Q: What does HSE06 ΔSCF on r²SCAN geometries give for a fluorine–germanium defect pair (F_O–Ge_La) in A-La2O3 (charge +2, on the O site with 6 La at 2.73 Å, atom: Ge with 4 O at 1.78 to 1.81 Å, part of the defect) (remark: such values missed their lab check)?
A: The Ge 2p core-level binding energy shift relative to substitutional Ge on the La site in charge state +1 is 0.07 eV.

Q: What does ωB97M(2) with measured sublimation enthalpies and rev-vdW-DF2's formation energy of the solid give for the reaction ScCp3(g) + 63/5 Al(CH3)2Cl(g) → Al3Sc(s) + 33/10 AlCp(g) + 63/10 Al(CH3)Cl2(g) + 3/2 H2(g) + 87/5 CH3(g) (remark: the same calculation in ωB97M-V missed its lab check)?
A: The heat of reaction at 298 K (ΔH) is 36.11 eV.

Q: What does DFT-r2SCAN give for N at a vacancy of Cu near Cu on Al's site in Cu2Al3 (No. 164) (replacing one 1a Al atom) (remark: not checked against measurements; may depend on the cell's size)?
A: The E_f − E_f(N_i–V_Al), with V_Al on the 1a site is -1.24 eV.

Task: estimate the PBEsol on HSE06 geometries result for a zinc–zinc defect pair (Zn_Ga–Zn_Ga) in β-Ga2O3 (charge -1, spin 1/2, on the Ga site with 4 O at a mean 1.84 Å and the Ga site with 4 O at a mean 1.84 Å, about Cs symmetry, nucleus: Ga with 6 O at 1.95 to 2.02 Å, 3.46 Å from the atom with the most spin) (remark: the isotropic part lacks core polarization).
Answer: ⁶⁹Ga isotropic hyperfine coupling -10.8 MHz and Ga-69 dipolar hyperfine constant A_dip (A∥ = A_iso + 2A_dip) 0.47 MHz